In-Ga-Zn oxide (amorphous, 2:1:2 metal atomic ratio), In atom (neighbours O at 2.11, 2.11, 2.19, 2.21, 2.23 and 2.59 Å; nearest metal Zn at 2.94 Å; 4.19 Å from the defect) at an O vacancy (charge +1; the missing O was bonded to 2 In and 1 Ga; nearest metals In at 1.7 Å, In at 2.1 Å, Ga at 2.1 Å, Ga at 3.2 Å and Zn at 3.4 Å) by DFT-r2SCAN (remark: not checked against measurements; a learned potential made the glass; it may ionize in a larger cell; this method's Ga and In couplings were 30 to 70% too small in two measured radicals; the isotropic part lacks core polarization; this form is never the stable one in HSE06) => A_iso(¹¹⁵In) 47.8 MHz, ¹¹⁵In hyperfine coupling tensor principal component (smallest in magnitude) 47.1 MHz, middle eigenvalue of the In-115 hyperfine matrix (ordered by magnitude) 47.4 MHz, ¹¹⁵In hyperfine coupling tensor principal component (largest in magnitude) 48.8 MHz